Computed values

Q: What does WC give for Ti3AlC (Pm-3m)?
A: The mean atomic volume is 14.3 Å^3/atom.

Q: What does PET-OMat-S (machine-learned potential) give for LaBiFe2O6 (R3) (-0.8% biaxial strain in the (0001) plane)?
A: The mean atomic volume is 12.6 Å^3/atom.